| Compound | Symmetry | Case | Functional | Result |
|---|---|---|---|---|
| BiSbSTeSe | Cm, monoclinic | - | vdW-DF | calculated lowest direct band-gap energy E_dir 0.429 eV |
| Sc₂GeTe | P6₃/mmc, hexagonal | +3.6% [112̄0] uniaxial strain | LDA | D(E) averaged from about 0.2 eV below to about 0.2 eV above E_F 0.218 states/eV per atom |